First-principles data

Measurements on AlP (F-43m) find a smallest direct gap of 3.62 eV (zincblende, 300 K, excitonic gap, photoluminescence). At the vdW-DF2 level, cubic aluminum phosphide shows a calculated smallest direct gap of 3.084 eV. As measured, unstrained NaNO3 (R-3c) has a size of the birefringence of 0.2485 (single crystal, at 589 nm). As measured, unstrained NaNO3 (nitratine, R-3c) has a refractive index of 1.5 (at 589 nm, mean refractive index). At the DFT (PBEsol) level, nitratine (sodium nitrate) [R-3c, rhombohedral] ((0001)-plane biaxial strain: -0.75%) shows a lowest optical phonon at the zone centre (negative if imaginary) of 65.32 cm⁻¹, a mean electronic relative permittivity of 2.285, a long-wavelength refractive index (mean over directions) of 1.512 and a birefringence (extraordinary less ordinary index) of -0.231. In the lab, AlN (point group 6mm, P63mc) at ambient pressure shows a density of 3.26 g/cm³. At the DFT (PBE) level, AlN [Fm-3m] (at 3 GPa) shows a density of 4.084 g/cm³, a mean distance to the nearest neighbour of 2.027 Å and a shortest distance from Al to another atom of 2.027 Å. At the PBE+D3(BJ) level, HfF2I2 [Cmmm] (+1.6% uniaxial strain along [100]) shows a volume of 31 Å³/atom. At the SevenNet-0 (machine-learned potential) level, orthorhombic MoCr<sub>2</sub>RuN<sub>4</sub> [Pmm2, orthorhombic] shows a volume of 9 Å³/atom. At the DFT (PBEsol) level, tetragonal Ni<sub>12</sub>Fe<sub>3</sub>Mn [P4/mmm, tetragonal] ((001)-plane biaxial strain: +1.6%) shows a calculated band gap of 0.0 eV. At the DFT (PBE) level, hexagonal CaKCO<sub>3</sub>F [P-6m2, hexagonal] ((0001)-plane biaxial strain: -1%) shows an energy relative to the unstrained cell of 1.379 meV/atom and a mean in-plane stress, positive in tension of -1.185 GPa. According to DFT (r2SCAN), orthorhombic NiPtFe<sub>2</sub> [Cmmm, orthorhombic] has a magnetic moment of 1.7 μB/atom. At the DFT (PBE) level, CrSnF6 [R-3] (on the lattice of CuSnF6) shows a magnetic moment of 0.4 μB/atom. At the DFT (r2SCAN) level, Ti<sub>2</sub>CSn MAX phase [P6<sub>3</sub>/mmc, hexagonal] shows a density of states within about 0.2 eV of the Fermi level of 0.437 states/eV per atom. At the DFT (r2SCAN) level, monoclinic hafnium titanate [P2<sub>1</sub>, monoclinic] (+3% [001] uniaxial strain) shows a longest distance from O to its first shell of neighbours of 2.271 Å and a mean transverse strain of -0.604 %. At the GFN1-xTB (tight binding) level, orthorhombic AlGa<sub>2</sub>As<sub>3</sub> [Imm2, orthorhombic] (+2% [010] uniaxial strain) shows a volume of 23 Å³/atom.